Simulation summary

Formula & Case & Theory & Remark & Result \\
\hline
clean Ru(0001) & bis(cyclopentadienyl)dimethylhafnium adsorbed on a full inhibitor layer of acetic acid (bound by AcOH → C2H3O2* + ½ H2; 7.6 per nm²), A = 1.57 nm² per cell & optB88-vdW//r2SCAN+rVV10 & not checked against measurements & molecular adsorption energy (negative if bound) -0.62 eV \\
OH-terminated amorphous HfO$_2$ (6.7 OH nm⁻²) & reaction O-[C2H6ClSi]* + HfCl4 → O-HfCl3* + [C2H6ClSi]Cl at a full inhibitor layer of dichlorodimethylsilane (bound by SiMe2Cl2 + H* → SiC2H6Cl* + HCl; 3.3 per nm²), less one molecule per cell,, 10 Pa gas pressure, 1.19 nm² cell & transition-state theory on rev-vdW-DF2//r2SCAN+rVV10 & not checked against measurements; an unconfirmed saddle; one patch of a glass that a learned potential made; other bonds change too; with estimated vibrations & log10 of the net rate per site in s⁻¹, ignoring competing reactions (150 °C) -11.0; log10 of the net rate per site in s⁻¹, ignoring competing reactions (250 °C) -9.0; log10 of the net rate per site in s⁻¹, ignoring competing reactions (350 °C) -7.7 \\
clean Cu(110) & MoCl5 adsorbed on a full inhibitor layer of butanethiol (bound by BuSH → C4H9S* + ½ H2; 5.6 per nm²), less one molecule per cell,, A = 1.08 nm² per cell & rev-vdW-DF2//r2SCAN+rVV10 & not checked against measurements; it binds more strongly between the inhibitors; the adsorbed precursor is ionized, so this holds only at about one per cell & molecular adsorption energy (negative if bound) -1.21 eV \\
clean W(110) & reaction MoOF4 → MoF4* + O* at a full inhibitor layer of butanethiol (bound by BuSH → C4H9S* + ½ H2; 6.1 per nm²), A = 1.48 nm² per cell & r2SCAN+rVV10 & not checked against measurements; the inhibitors move aside, over an unknown barrier & reaction energy (from the separated reactants to the adsorbed products) -2.27 eV \\
SiO$_2$ (amorphous, Si-CH$_3$ surface density 4.1/nm²) & reaction RuCp2 → Ru(C5H5)* + C5H5* (opening one of the surface's Si-O bonds; RuCp2 = bis(cyclopentadienyl)ruthenium), 10 Pa gas pressure, 1.45 nm² cell & transition-state theory on optB88-vdW//r2SCAN+rVV10 & r2SCAN+rVV10 missed its lab check on sticking probabilities; may include the release of crowding strain; one patch of a glass that a learned potential made; the saddle may be that of another motion; the slab may have a lower form & Arrhenius activation energy of the reaction from the adsorbed state (250 °C) 4.28 eV; log10 of the rate constant of the reaction from the adsorbed state in s⁻¹ (250 °C) -28.8; log10 of the reverse rate constant in s⁻¹ (250 °C) 10.1; log10 of the forward rate per site in s⁻¹, ignoring the reverse reaction (250 °C) -35.4 \\
clean TiN(100) & Mo(CO)6 adsorbed on a full inhibitor layer of butylphosphonic acid (bound by BuPO3H2 → PC4H10O3* + ½ H2; 5.6 per nm²), A = 1.78 nm² per cell & transition-state theory on optB88-vdW//r2SCAN+rVV10 & not checked against measurements; with estimated vibrations & log10 of the rate constant of molecular desorption in s⁻¹ (150 °C) 12.8 \\
clean Mo(110) & full inhibitor layer of pinacolborane (bound by HBpin → BC6H12O2* + ½ H2), 1.54 nm² supercell, coverage of 2.6 molecules/nm² & r2SCAN+rVV10 & - & mean Bader charge of a molecule's largest adsorbed fragment -0.60 e \\
β-Si3N4(0001) with 6.0 OH and 6.0 NH per nm², carrying the product of O-H* + Ru(cymene)(chd) → O-Ru(cymene)(chd·H)* & reaction Ru(cymene)(chd·H)* + H2 → RuH(cymene)(chd·H)* + H* (with that H on an atom that held the fragment), 1.50 nm² cell, gas at 10 Pa & transition-state theory on HSE06-D3(BJ)//r2SCAN+rVV10 & not checked against measurements; a by-product's leaving isn't counted; a lower path may exist; a product has no bond to the surface, and might desorb; other bonds change too; the product can fall back, so it assumes a further step that takes 1 s; the slab has a lower form; with estimated vibrations & log10 of the net rate per site in s⁻¹, ignoring competing reactions (150 °C) -8.2; log10 of the net rate per site in s⁻¹, ignoring competing reactions (250 °C) -5.7; log10 of the net rate per site in s⁻¹, ignoring competing reactions (350 °C) -4.7; log10 of the net rate per site in s⁻¹, ignoring competing reactions (450 °C) -5.2 \\
Ge(100) (2×1) reconstructed surface with every dimer atom capped by one H & reaction Ge-H* + RuO4 → Ge-(RuO4·H)*, A = 1.28 nm² per cell & HSE06-D3(BJ)//r2SCAN+rVV10 & r2SCAN+rVV10 missed its lab check on barriers; a lower path may exist; an electron probably moves on adsorption; its electronic state is in doubt; the path was followed in a higher electronic state & activation barrier (from the adsorbed state) 0.09 eV \\
amorphous MoO3 with 4.1 OH per nm² (a model of molybdenum's native oxide), carrying the product of O-H* + Ru(acac)3 → O-Ru(acac)2* + Hacac & H2 adsorbed, 1.46 nm² cell, gas at 10 Pa & transition-state theory on HSE06-D3(BJ)//r2SCAN+rVV10 & not checked against measurements; one patch of a glass that a learned potential made; the precursor's own reaction is doubtful & log10 of the equilibrium fractional coverage by the intact molecule, ignoring reactions (250 °C) -7.1 \\
Si(100) (2×1) reconstructed surface with every dimer atom capped by one Cl & reaction Cl* + MoOCl4 → MoOCl5* (bound by one of its O in the place of that Cl), A = 1.18 nm² per cell & r2SCAN+rVV10 & - & length of the new Mo-Cl bond in the product 2.29 Å; length of the new O-Si bond in the product 1.65 Å \\